First-principles data

According to PBEsol on HSE06 geometries, N on O's site next to interstitial H in monoclinic ZrO2 (P21/c) (charge +1, spin 1/2, on the O site with 3 Zr at a mean 2.09 Å, about C1 symmetry, nucleus: Zr with 6 O at 2.10 to 2.22 Å, 1 N at 2.22 Å and 1 H at 2.38 Å, 2.22 Å from the atom with the most spin) (remark: this charge is never the stable one; the sign means little, as η is near 1) has a quadrupole coupling eQVzz/h of ⁹¹Zr of 14.5 MHz.

At the r2SCAN+rVV10 on rescaled rev-vdW-DF2 geometries level, As-substituted CoSi2(111) (Si-terminated, one Si → As, site depth 1.5 Å) (remark: the same calculation in rev-vdW-DF2 missed its lab check on pure metals; the thin clean slab is slightly more stable with its upper planes slid) shows a substitution energy (As taken from gaseous AsH3 minus 3/2 H2, Si returned to solid Si) of 0.09 eV and a segregation energy (from the like site 6.1 Å deep, negative if this site is favored) of -0.02 eV.

According to DFT (r2SCAN), polar orthorhombic ZrO2 (space group Pca2_1) with 6.25% of the cations replaced by Y and 6.25% by Ta (stress-free, one quasi-random Zr28Y2Ta2O64 cell) has a mean static permittivity (at fixed strain) of 26.3, a static permittivity along the long axis a (at fixed strain) of 22.2, a static permittivity along b (at fixed strain) of 28.7 and a static permittivity along the polar axis c (at fixed strain) of 28.0.

At the PBE0-D3(BJ) level, the gas-phase reaction RhCp(C2H4)(CO) → RhCp(CO) + C2H4 (remark: not checked against measurements; a ground state's spin is unsure) shows a bond dissociation enthalpy at 298 K of 203.9 kJ/mol and a reaction entropy at 298 K and 1 bar of 171 J/(mol K).